DFT results

formula  symmetry  case  theory  formation energy [eV]
Co3NiSi8  Cmmm  neutral Co-on-Si antisite (next to 2 Co and 2 Ni), 24-atom cell, from the pure elements  DFT-PBEsol  1.4